According to MACE-MPA-0 (machine-learned potential), tetragonal RbNa$_{2}$SbO$_{4}$ (I$\bar{4}$2m) (remark: without LO-TO splitting) has an ω$_{max}$(Γ) of 701 cm-1.
According to DFT (LDA), a Br-on-O substitution (Br$_{O}$) in rutile (TiO$_{2}$) (12.5% Br doping) (remark: doubtful) has a cell spin magnetic moment of 0.049 μB and a max. atomic spin moment m$_{s}$ of 0.016 μB.